Calculated properties

When Ca₂Ni₂Zn [Immm] is calculated with PBEsol, the average volume per atom is 18.4 Å³ per atom.